Mg7S5Se2 (space group R-3m, No. 166), -2.4% biaxial strain parallel to (0001); GGA-PBEsol; volume 17.5 Å³/atom
Y3Ru2Al (space group P4/mmm, No. 123), keeping the Y3Ru2In lattice; HSE12s+SOC; DOS near E_F (about ±0.2 eV) 0.475 states/eV per atom